Computed values

At the r2SCAN+rVV10 level, the band of the antisymmetric deformation of CH3 bonded to N (mixed with the umbrella of CH3 bonded to N; 17 modes per cell) at the reacting site after the step Hf(NMe2)4 → Hf(NMe2)3* + NMe2* on AlN(10-10) (bare) (A_cell = 0.9 nm²) (remark: the product may have lower forms) shows a share of the named motion in the band of 80 %.